{"compound": "Cu substituting for Ni at the Σ11 (113)[1-10] symmetric tilt grain boundary in fluorite NiSi2", "system": "one solute atom per 0.72 nm²", "method": "DFT (PBEsol)", "remark": "not checked against measurements", "segregation energy from a substitutional site in bulk NiSi2 (negative if bound) (most stable site) [eV]": -0.47}
{"compound": "S substituting for Ni at the metastable form of the coincidence interface of Si-terminated NiSi2(111) with N-terminated TiN(111)", "system": "solute replacing the most open Ni atom, one per 0.88 nm², 7:12 surface-cell coincidence, 10.9° rotation, strain on TiN -2.8% and -2.8%", "method": "DFT (r2SCAN)", "remark": "not checked against measurements; an idealized interface, with no sites tried inside the TiN; the clean interface may be only metastable", "segregation energy from a substitutional site in bulk NiSi2 (negative if bound) [eV]": -3.21}
{"compound": "substitutional S on the Si site at the NiSi₂(111)/3C-SiC(111) coincidence interface (both sides Si-terminated)", "system": "solute on the most compressed Si site, one per 1.13 nm², 9:13 cell match, 13.9° rotation, SiC strain 2.9% and 2.9%", "method": "DFT (r2SCAN)", "remark": "not checked against measurements; an idealized interface, with no sites tried inside the SiC; the solute relaxes over 1 Å off that site", "segregation energy from a substitutional site in bulk NiSi2 (negative if bound) [eV]": 0.78}
{"compound": "S substituting for Ni at the metastable form of the coincidence interface of Si-terminated NiSi2(111) with O-terminated α-quartz SiO2(0001)", "system": "solute replacing Ni, d = 1.0 Å from the interface plane, solute density 1/0.88 nm⁻², coincidence cell 7:4, twist 19.1°, ε(SiO₂) = 2.4%, 2.4%", "method": "DFT (r2SCAN)", "remark": "not checked against measurements; an idealized interface, with no sites tried inside the SiO2; the partner has distorted; the clean interface may be only metastable; the solute relaxes over 1 Å off that site", "segregation energy from a substitutional site in bulk NiSi2 (negative if bound) [eV]": -3.41}